Calculated properties

Compound  Symmetry  System  Method  Remark  Result
ReSTe  I-4m2  V(S)^0 center, 24 atoms per supercell, pure elements as reference  GGA-PBE  -  E_f 3.56 eV
Al5As2Sb3  I-4m2  -  MACE-MPA-0 (machine-learned potential)  -  average volume per atom 27.1 Å^3/atom
Sn2GeSi5  Pmm2  H(i)^0 center, 32 atoms/cell  GGA-PBEsol  -  maximum change in position of a host atom 0.611 Å
Ir2ZnB2  I4/mmm  Mg(Zn) center, 1 out of 5  GGA-PBEsol  -  lattice constant a 2.958 Å; c-axis lattice parameter 12.69 Å; average distance from the dopant site to its 12 nearest neighbors 2.756 Å; volumetric strain based on volume per atom 0.787 %
HfTiSe4  P-3m1  neutral Ti vacancy, 24-atom cell, from the pure elements  MACE-MPA-0 (machine-learned potential)  doubtful: it includes the strain energy of another functional's geometry  E_f 5.43 eV
CdSnF6  R-3  neutral Cd vacancy, 32-atom cell, from the pure elements  GGA-PBE  -  E_f 9.25 eV
TaNb2C3  Immm  -  GGA-PBE  -  lattice constant a 3.169 Å; lattice constant b 4.480 Å; c-axis lattice parameter 9.511 Å
ScLiSn  F-43m  V(Sn)^0 center, 24 atoms/cell  GGA-PBE  -  mean radial shift ⟨Δr⟩ of the defect's first neighbours (negative if inward) -0.262 Å; maximum change in position of a host atom 0.262 Å